Simulation summary

Formula, Symmetry, Case, Method, Remark, Result
Ca-Zn-In compound Ca5ZnIn4, "P4/mmm, tetragonal", "(110) slab, film 8.0 angstroms in thickness", GGA-PBEsol, "doubtful: the cells may differ in a second way, such as a distortion that only some of them made, so their differences needn't come from the stated change", density of states within about 0.2 eV of the Fermi level 0.748 states/eV per atom
AgSn2Se3, Immm, "(010) surface, 11.4 Å film", r²SCAN, -, density of states within about 0.2 eV of the Fermi level 0.282 states/eV per atom
Pt-Pd compound Pt2Pd7, "P-31m, trigonal", -, GGA-PBEsol, -, density of states within about 0.2 eV of the Fermi level 2.062 states/eV per atom; shear modulus (Hill average) 59.76 GPa; Young's modulus (Hill average) 164.6 GPa; elastic constant C11 321.4 GPa; elastic constant C12 185.7 GPa; elastic constant C13 166.8 GPa
IrCo2, C2/m, -, LDA, -, density of states within about 0.2 eV of the Fermi level 1.458 states/eV per atom; spin polarisation near the Fermi level 6.44 %; largest spin moment on one atom 1.516 μB